Calculated properties

formula	symmetry	case	method	remark	relaxed ΔW<sub>sep</sub> per Sb atom (bulk-to-surface E<sub>seg</sub>, negative if embrittling) [eV]	relative change in relaxed work of separation with respect to the pure crystal [%]
Fe	Im-3m, No. 229	(100) cleavage through a layer of substitutional Sb on Fe sites, antimony sheet concentration 3.22/nm², equivalent to 1 in every 4 primitive planar cells, neutral supercell, split at an interlayer distance of 1.39 Å	r2SCAN on rescaled PBEsol geometries	the same calculation in PBEsol missed its lab check	-2.17	-22.2